First-principles data

With PBEsol, we obtain for Zr2TaMn3 in P4/mmm a DOS near E<sub>F</sub> (about ±0.2 eV) of 0.986 states/eV per atom and a highest spin magnetic moment among all atomic sites of 0.001 μ_B.

Calculations on L12 AgCu3 in Pm-3m with OFR2 yield a DOS near E<sub>F</sub> (about ±0.2 eV) of 0.307 states/eV per atom.

With LDA, we obtain for Y<sub>5</sub>As in R-3m a DOS near E<sub>F</sub> (about ±0.2 eV) of 1.371 states/eV per atom.

Calculations on InBiS2 in R-3m (+2.4% biaxial strain in the (0001) plane, other dimensions held) with HSE06 yield a DOS near E<sub>F</sub> (about ±0.2 eV) of 0.127 states/eV per atom.

Calculations on ScHfN in P-6m2 (pressure: 10 GPa) with LAK yield a DOS near E<sub>F</sub> (about ±0.2 eV) of 0.320 states/eV per atom.

Calculations on AuAl<sub>8</sub> in I4/mmm (under biaxial strain of -1.5% in the (100) plane) with r²SCAN-L yield a DOS near E<sub>F</sub> (about ±0.2 eV) of 0.327 states/eV per atom.

With r²SCAN, we obtain for full-Heusler MnFe<sub>2</sub>Si (under biaxial strain of +1.5% in the (001) plane) (remark: doubtful: the run may have ended in a false, metastable or unconverged electronic or spin state) a DOS near E<sub>F</sub> (about ±0.2 eV) of 0.932 states/eV per atom, an average electron speed at the Fermi level of 2.522 10⁵ m/s, a spin polarization P close to the Fermi level of -20.42 %, a highest spin magnetic moment among all atomic sites of 2.226 μ_B and an avg. in-plane stress (+ = tension) of -0.234 GPa.

Calculations on hcp Ru (ε = +1.5% along [11-20], all other strain components zero) with r²SCAN yield a DOS near E<sub>F</sub> (about ±0.2 eV) of 0.800 states/eV per atom, an average electron speed at the Fermi level of 6.563 10⁵ m/s, a strain-induced change in total energy of 5.329 meV atom⁻¹ and a tension-positive uniaxial stress of 8.599 GPa.

With r²SCAN, we obtain for MnFe in Cmmm (under biaxial strain of +1.2% in the (010) plane) (remark: doubtful: it relaxed to a cell whose proportions differ from the given one's by over 8%) a DOS near E<sub>F</sub> (about ±0.2 eV) of 0.717 states/eV per atom, a spin polarization P close to the Fermi level of -56.83 %, a highest spin magnetic moment among all atomic sites of 3.669 μ_B, a strain-induced change in total energy of 10.47 meV atom⁻¹ and an avg. in-plane stress (+ = tension) of -2.722 GPa.

Calculations on HfPdNi2Si4 in Pm (+1.2% uniaxial strain along [001]) with PBEsol yield a DOS near E<sub>F</sub> (about ±0.2 eV) of 0.446 states/eV per atom, a strain-induced change in total energy of 0.348 meV atom⁻¹ and a tension-positive uniaxial stress of 0.549 GPa.

Calculations on ZrMnZn<sub>3</sub>Hg in R3m (under uniaxial strain of +0.8% in the [0001] direction) with PBEsol yield a DOS near E<sub>F</sub> (about ±0.2 eV) of 0.466 states/eV per atom, a spin polarization P close to the Fermi level of -31.20 %, a highest spin magnetic moment among all atomic sites of 2.681 μ_B, a strain-induced change in total energy of 0.366 meV atom⁻¹ and a tension-positive uniaxial stress of 0.864 GPa.

With PBEsol, we obtain for BaIrGeO<sub>6</sub> in P312 (under biaxial strain of -1% in the (0001) plane) a DOS near E<sub>F</sub> (about ±0.2 eV) of 0.603 states/eV per atom, a spin polarization P close to the Fermi level of 32.69 % and a highest spin magnetic moment among all atomic sites of 1.030 μ_B.

Calculations on Nb<sub>2</sub>TaSiGe<sub>5</sub> in C2 (+2.4% equibiaxial strain in (001), other strain components zero) with r²SCAN+SOC yield a DOS near E<sub>F</sub> (about ±0.2 eV) of 0.362 states/eV per atom.

With LDA, we obtain for FePt<sub>3</sub>Cd<sub>2</sub> in P4/mmm (lattice parameters set to FePt<sub>3</sub>Zn<sub>2</sub> values) a DOS near E<sub>F</sub> (about ±0.2 eV) of 0.754 states/eV per atom, a spin polarization P close to the Fermi level of -62.01 % and a highest spin magnetic moment among all atomic sites of 2.847 μ_B.

With PBEsol, we obtain for CdSn<sub>4</sub>S<sub>2</sub>Te<sub>3</sub> in I4/mmm (lattice parameters set to PbSn<sub>4</sub>S<sub>2</sub>Te<sub>3</sub> values) a DOS near E<sub>F</sub> (about ±0.2 eV) of 0.247 states/eV per atom.

Calculations on LaCr<sub>2</sub>SiGeC in P4mm with HISS yield a DOS near E<sub>F</sub> (about ±0.2 eV) of 0.217 states/eV per atom, a spin polarization P close to the Fermi level of 41.80 % and a highest spin magnetic moment among all atomic sites of 2.627 μ_B.

With r²SCAN, we obtain for TbMnSb2 in P4/nmm (remark: doubtful: the cell isn't fully relaxed) a DOS near E<sub>F</sub> (about ±0.2 eV) of 1.177 states/eV per atom, a spin polarization P close to the Fermi level of -50.35 % and a highest spin magnetic moment among all atomic sites of 5.971 μ_B.

Calculations on PbGeAs<sub>2</sub> in I-42d (lattice parameters set to CdGeAs<sub>2</sub> values) with mBEEF yield a DOS near E<sub>F</sub> (about ±0.2 eV) of 0.361 states/eV per atom.

Calculations on La<sub>2</sub>CoAg in P4/mmm with PBEsol yield a DOS near E<sub>F</sub> (about ±0.2 eV) of 1.020 states/eV per atom and an E − E(P21/m) of 61.21 meV atom⁻¹.

With TASK, we obtain for CuSiP<sub>2</sub> in I-42d a DOS near E<sub>F</sub> (about ±0.2 eV) of 0.535 states/eV per atom.

With vdW-DF2, we obtain for V<sub>2</sub>AlC MAX phase (-2.4% equibiaxial strain in (11-20), other strain components zero) a DOS near E<sub>F</sub> (about ±0.2 eV) of 0.585 states/eV per atom, a strain-induced change in total energy of 18.50 meV atom⁻¹ and an avg. in-plane stress (+ = tension) of -10.30 GPa.

Calculations on Hf<sub>5</sub>Os<sub>4</sub>Co in P4/mmm with r²SCAN yield a DOS near E<sub>F</sub> (about ±0.2 eV) of 0.315 states/eV per atom.

Calculations on Mn<sub>5</sub>Co in P-62m with LDA yield a DOS near E<sub>F</sub> (about ±0.2 eV) of 1.213 states/eV per atom.

With r²SCAN, we obtain for LiAc<sub>2</sub>OsSe<sub>6</sub> in Fm-3m a DOS near E<sub>F</sub> (about ±0.2 eV) of 0.900 states/eV per atom.

Calculations on MnCu<sub>4</sub>Hg<sub>5</sub> in P4/mmm with MS-PBEl yield a DOS near E<sub>F</sub> (about ±0.2 eV) of 0.306 states/eV per atom and a highest spin magnetic moment among all atomic sites of 4.020 μ_B.

Calculations on LaOs<sub>2</sub>Zn<sub>2</sub>C in P4/mmm with r²SCAN yield a DOS near E<sub>F</sub> (about ±0.2 eV) of 0.531 states/eV per atom, an isotropic shear modulus μ (Hill approximation) of 100.2 GPa, an isotropic Young's modulus in the Voigt–Reuss–Hill (VRH) scheme of 252.6 GPa, an elastic stiffness coefficient c<sub>11</sub> of 394.3 GPa, an elastic stiffness coefficient c<sub>12</sub> of 110.6 GPa and an elastic stiffness coefficient c<sub>13</sub> of 91.85 GPa.

Calculations on hcp Mg (under biaxial strain of +2% in the (0001) plane) with PBEsol (remark: doubtful) yield a DOS near E<sub>F</sub> (about ±0.2 eV) of 0.392 states/eV per atom.

Calculations on Ti<sub>2</sub>NiZn<sub>5</sub> in I4/mmm (+1% equibiaxial strain in (110), other strain components zero) with HSE06 yield a DOS near E<sub>F</sub> (about ±0.2 eV) of 0.485 states/eV per atom, a strain-induced change in total energy of 2.108 meV atom⁻¹ and an avg. in-plane stress (+ = tension) of 2.323 GPa.

With HSE06, we obtain for VCrAs2 in Pmc21 a DOS near E<sub>F</sub> (about ±0.2 eV) of 0.525 states/eV per atom.

With PBEsol, we obtain for a two-dimensional (2D) nanosheet of NbSnTe<sub>4</sub> a DOS near E<sub>F</sub> (about ±0.2 eV) of 0.564 states/eV per atom.

With vdW-DF-cx, we obtain for VB in Pnma (lattice parameters set to MnB values) a DOS near E<sub>F</sub> (about ±0.2 eV) of 0.223 states/eV per atom.

With HSE06, we obtain for In4STe5 in C2/m (remark: doubtful: this method may have relaxed the cell to another structure than the given one) a DOS near E<sub>F</sub> (about ±0.2 eV) of 0.083 states/eV per atom.